DFT results

Crystal, Space group, Theory, Result
CuLaGeN, P4/nmm, r2SCAN meta-GGA, ΔHf -0.86 eV atom⁻¹
LaKGeS4, P21, r²SCAN+rVV10 shifted to the HSE06 gap, long-wavelength refractive index 2.20; ε∞ 4.85; refractive index at 589 nm 2.30; Δn (long-wavelength limit) 0.083; optical anisotropy Δn (589 nm) 0.102; V-number 18